Simulation summary

NiAl (space group Pm-3m), In migration by the vacancy mechanism, on Al's site, paired with a vacancy of Al, rich limits set by the pure elements or spontaneous vacancies, ignoring other compounds | optB86b-vdW on r2SCAN geometries (remark: the same calculation in r2SCAN missed its lab check; an upper bound; diffusion in real samples may be far faster) | Ea for diffusion, equilibrium cv, Ni-rich 2.43 eV | Ea for diffusion, equilibrium cv, Al-rich 3.50 eV
amorphous InGaZnO4 of low density (5.53 g/cm³), Ga atom (neighbours O at 1.80, 1.91, 1.94 and 1.95 Å; nearest metal Zn at 2.79 Å; 2.25 Å from the defect) at an O vacancy holding two H (charge +1; as two H on metals; the missing O was bonded to 2 In, 1 Ga and 1 Zn; nearest metals Ga at 1.7 Å, Zn at 2.0 Å, In at 2.6 Å, In at 2.9 Å and Ga at 3.1 Å) | LAK on r2SCAN geometries (remark: a learned potential made the glass; the structure isn't a minimum in HSE06; this form is never the stable one in HSE06) | s-orbital spin population in the atom's PAW sphere -0.005 electrons | p-projected spin density integrated over the atomic PAW sphere 0.000 electrons | spin-up minus spin-down d occupation in the atom's PAW sphere 0.008 electrons
Na–La pair (neutral atoms, isolated), state: lowest found, energy reference: free atoms | scalar-relativistic CCSD(T) (remark: not checked against measurements) | pair interaction energy at an interatomic distance of 1.1 Å 73.51 eV | pair interaction energy at an interatomic distance of 1.2 Å 52.73 eV | pair interaction energy at an interatomic distance of 1.3 Å 38.42 eV | pair interaction energy at an interatomic distance of 1.4 Å 28.09 eV | pair interaction energy at an interatomic distance of 1.5 Å 20.38 eV | pair interaction energy at an interatomic distance of 1.6 Å 14.53 eV
dissociative electron capture by gaseous SnClI2 to give SnClI⁻ and atomic iodine | B2GP-PLYP-D3(BJ)//ωB97X-D3(BJ) (remark: not checked against measurements) | thermodynamic threshold (T = 0 K) -0.80 eV
bare monoclinic-phase ZrO2 (-111) substrate, surface Zr atom (bonded to 7 O, and to O of the adsorbate; 1.5 Å below the adsorbate-free surface's top heavy atom) beside reacted H2O2 (split into HO2 (on Zr) and H (on O)), adsorbate coverage of 0.75 per nm² | PBEsol ΔSCF on r2SCAN+rVV10 geometries (remark: its lab check passed, but had no case like this; other products may be lower; less sure for a transition metal in a compound) | binding energy offset of the zirconium 3d5/2 photoemission peak from the substrate's own peak 0.12 eV
the gas-phase reaction Se(NiPr2)2 → Se(NHiPr)(NiPr2) + propene | PBE0-D3(BJ) | magnitude of the imaginary vibrational frequency at the first-order saddle point 998 cm⁻¹ | r‡(C···H), breaking 1.698 angstrom | r‡(N···C), breaking 1.583 angstrom | TS N-H bond distance (bond being made) 1.138 angstrom
[VCl2(H2O)4]⁺ in aqueous solution, octahedral, spin multiplicity 3 | B3LYP-D4/C-PCM with no outer waters | O–H distance for the bond involving the most positive hydrogen atom 0.973 angstrom | zero-point energy 267.4 kJ/mol | coordination number of the V center 6
Ca–Y pair (neutral atoms, isolated), lowest electronic state found, head-on collision, vs. center-of-mass energy | scalar-relativistic PBE0 (remark: not checked against measurements) | closest-approach distance at 1 eV 2.402 angstrom | closest-approach distance at 3 eV 2.055 angstrom | closest-approach distance at 10 eV 1.698 angstrom | closest-approach distance at 30 eV 1.398 angstrom | closest-approach distance at 100 eV 1.078 angstrom | closest-approach distance at 300 eV 0.816 angstrom
reaction Ti(C6H6)* → Ti(cyclo[CCHCHCHCHCH])* + H* on Si-terminated C54-TiSi2(111) | harmonic transition-state theory on optB88-vdW//rev-vdW-DF2 (remark: the same calculation in rev-vdW-DF2 missed its lab check on barriers; the barrier may be too low, as DFT didn't follow the whole path) | log₁₀ of the forward rate constant kf (s⁻¹) at 200 °C -6.6 | log₁₀ of the forward rate constant kf (s⁻¹) at 300 °C -3.3 | log₁₀ of the forward rate constant kf (s⁻¹) at 400 °C -1.0 | log10(k_rev/s⁻¹) at 300 °C, per site at unit coverages 1.0
bare Mo(110), reaction C2H5S* → C2H5* + S* at a full inhibitor layer of ethanethiol (bound by EtSH → C2H5S* + ½ H2; 5.9 per nm²), 1.54 nm² cell | transition-state theory on optB88-vdW//r2SCAN+rVV10 (remark: r2SCAN+rVV10 missed its lab check on layers' densities and losses; the loss may only thin the layer; the product can fall back, so it assumes a further step that takes 1 s; the products may lie far above their lowest places) | log10 of net reaction events per site per second at 150 °C, disregarding competing reactions -2.4 | log10 of net reaction events per site per second at 250 °C, disregarding competing reactions -1.9 | log10 of net reaction events per site per second at 350 °C, disregarding competing reactions -1.6 | log10 of net reaction events per site per second at 450 °C, disregarding competing reactions -1.4
gas-phase reaction SiF3(NHtBu) → SiF3 + NHtBu | a collision-limit estimate on ωB97M(2)//PBE0-D3(BJ) (remark: not checked against measurements) | log₁₀ of the upper-bound high-pressure-limit rate coefficient in s⁻¹ at 200 °C -33.1 | log₁₀ of the upper-bound high-pressure-limit rate coefficient in s⁻¹ at 300 °C -23.8 | log₁₀ of the upper-bound high-pressure-limit rate coefficient in s⁻¹ at 400 °C -17.4
uncovered (111) face of CoSi2 with a terminal silicon–cobalt–silicon trilayer, surface Co atom (bonded to H and 7 Si, and to C of the adsorbate; 0.4 Å below the adsorbate-free surface's top heavy atom) beside intact adsorbed MgCp2, adsorbate coverage of 0.91 per nm² | r2SCAN ΔSCF on r2SCAN+rVV10 geometries (remark: its lab check passed, but had no case like this; partly dissociated, with a bond stretched by over 18%; its calibration, in a metal, may not carry over) | Fermi-referenced Co 2p3/2 XPS binding energy calibrated to a single measured peak 778.44 eV
adsorbed SiCl3 on tetragonal MoSi2(112) (Si termination, 12.1 O/nm² preadsorbed), supercell area of 1.24 nm² | rev-vdW-DF2 (remark: the surface itself rearranges; the layer rearranges into a lower form than its reference; may include a further rebuilding of the surface) | nearest-neighbor distance from adsorbate Si to surface Si 2.38 angstrom | shortest adsorbate-to-substrate Cl–Si bond distance 2.68 angstrom | longest intra-adsorbate Cl-Si bond length 2.14 angstrom
Ir_n (n = 6) on an α-cristobalite SiO2(101) slab carrying 4.9 surface NH2 groups/nm², lowest-energy isomer identified, without surface reaction | r2SCAN+rVV10 (remark: this method missed its lab check; may include a change of the surface itself; the surface is metastable, as it has a lower form) | binding energy per atom relative to isolated adatoms (positive = bound) 1.48 eV | formation energy per atom relative to the bulk metal 3.06 eV | cluster binding energy per atom with respect to atoms in vacuum (> 0 if bound) 4.52 eV | dissociation energy into adsorbed 3-atom and 3-atom clusters 3.47 eV
CaCdSn (space group P-62m), r2SCAN structure | LAK (remark: its Fermi surface is small, so slight doping could change this greatly) | G/A (ballistic) across (0001) 0.0257 ×10¹⁵ S/m² | G/A (ballistic) across (10-10) 0.0347 ×10¹⁵ S/m² | G/A (ballistic) across (11-20) 0.0353 ×10¹⁵ S/m² | G/A (ballistic) across (10-11) 0.0311 ×10¹⁵ S/m²
A-lanthanum sesquioxide, Ni_La defect | r2SCAN | Bader charge on Ni for defect charge state q = +3 1.45 e | Bader charge on Ni for defect charge state q = 0 1.29 e | Bader charge on Ni for defect charge state q = -1 1.22 e | Bader charge on Ni for defect charge state q = -2 0.63 e | Bader charge on Ni for defect charge state q = -3 0.16 e
W substituting for Al at the Σ5 (210)[001] symmetric tilt grain boundary in L12 Al3Sc, one solute atom per 1.12 nm² | RPBE (remark: not checked against measurements) | Rice-Wang embrittlement energy per solute atom, signed negative for embrittlers and positive for cohesion enhancers, solute at its lowest-energy site on either fracture surface 0.51 eV
the gas-phase reaction Al(N(CH3)2)2(iPr-amd) → Al(CH3CH(CH2)NC(CH3)NCH(CH3)CH3)(N(CH3)2) + HN(CH3)2, iPr-amd: N,N'-diisopropylacetamidinate | PBE0-D3(BJ) (remark: not checked against measurements) | heat of reaction, ΔH, at 298 K 210.2 kJ/mol | entropy change on reaction at a temperature of 298 K and a pressure of 1 bar 159 J/(mol K)
cubic gold (space group Fm-3m), freestanding 0.62-nm-thick (100)-oriented thin film, 3 monolayers | r2SCAN (remark: not checked against measurements) | E − E_bulk per atom at 0 K 0.378 eV per atom | excess energy per unit nominal surface area at 0 K 1.07 J m-2
transition state of the gas-phase silylation Rh(acac)(cod) + SiH4 → Rh(SiH3)(cod) + Hacac, singlet path, step 1 of 2; Hacac: acetylacetone (enol), acac: acetylacetonate, cod: 1,5-cyclooctadiene | ωB97X-D3(BJ) | d(Rh–O) for the bond broken by the reaction 2.04 angstrom | MBO of the Rh–O bond that breaks in the reaction 0.70 | d(H–Si) for the bond broken by the reaction 1.58 angstrom | MBO of the H–Si bond that breaks in the reaction 0.66 | distance between the Rh and Si atoms that become bonded in the reaction 2.55 angstrom | Mayer bond order of the new Rh–Si bond made by the reaction 0.45
reaction Ti(CH3)(Cp)* → Ti(CH3)* + (Cp)* on Al-terminated Al3Ti(110) | harmonic transition-state theory on RPBE//rev-vdW-DF2 (remark: the saddle has no imaginary mode on a rigid slab; a much lower path may exist; DFT didn't follow the whole path) | log₁₀ of the forward rate constant kf (s⁻¹) at 200 °C -2.0 | log₁₀ of the forward rate constant kf (s⁻¹) at 300 °C 1.0 | log₁₀ of the forward rate constant kf (s⁻¹) at 400 °C 3.1 | log10(k_rev/s⁻¹) at 300 °C, per site at unit coverages 10.3
formation of CHC* and H* from C2H2* on the Mo/N-terminated β-Mo2N(001) slab | rev-vdW-DF2 (remark: not checked against measurements) | reaction energy for separately adsorbed reactants and products -0.16 eV
breakdown of SiCl2CH3 already adsorbed on nickel (111) into CH3* and SiCl2* | rev-vdW-DF2 | d(C–Si) at the transition state for the bond being cleaved 2.32 angstrom | magnitude of the imaginary frequency at the transition state in the rigid-slab approximation 175 cm⁻¹ | net atomic Bader charges summed over the adsorbate in the transition state 0.07 e | zero-point energy correction to the forward activation energy -0.05 eV
cyclo[CH(SiH)CHCHCHCH] adsorbed on Si-terminated NbSi2(10-12) | optB88-vdW//rev-vdW-DF2 (remark: the same calculation in rev-vdW-DF2 missed its lab check) | E_f [SiH4(g)/CH4(g)/H2(g) reference] 4.63 eV